Calculated properties

We ran r2SCAN+U on F18V5 [P-31m] (remark: the magnetic order is undecided) and found that its net magnetic moment μ is 0.30 μ_B/atom.
We ran the Bethe-Salpeter equation (on r2SCAN's bands) on O4RaW [I41/a] (gap: HSE06) and found that its Bethe-Salpeter binding energy E_b of the first singlet exciton is 2.275 eV, its first bright exciton energy above S_1 is 375 meV, its total oscillator strength f_tot of the first bright exciton is 0.44 per nm³ and its singlet–triplet energy gap ΔE_ST is 337.8 meV.
We ran DFT-r2SCAN on Al2CO [Pna21] and found that its incompressibility is 165 GPa.
We ran DFT-r2SCAN on FeSSe [P213] and found that its net magnetic moment μ is 0.00 μ_B/atom.
When AuNa5Sb2 [R-3m] is calculated with r2SCAN+rVV10, the mass per unit volume is 4.30 g/cm^3, the decomposition energy ΔE_d (compound minus competing phases) is 11 meV/atom and the cohesive energy is 2.41 eV per atom.
We ran DFT-r2SCAN on Co2Ni3Se7Zn2 [C2] and found that its formation energy per atom is -0.41 eV per atom.
We ran a learned potential, harmonic, on a structure that the potential relaxed and DFT didn't on Cl4KLiZn [I-4] and found that its frequency of the softest zone-centre optic mode with a machine-learning interatomic potential (negative when imaginary) is 76 cm-1, its MLIP highest zone-center phonon frequency without the non-analytical correction is 358 cm-1, its minimum phonon frequency over cell-doubling q-points with a machine-learned interatomic potential (negative values denote imaginary frequencies) is 46 cm-1, its wavenumber of the largest imaginary mode from a machine-learned force field (written as negative, 0 if absent) is 0 cm-1, its phonon ω_max (MLIP) is 402 cm-1 and its ⟨ω_ph⟩ (ML potential) is 172 cm-1.
We ran r2SCAN+D4 on Cl3H3NP [P1] (no spin) and found that its V/N is 16.9 A^3/atom.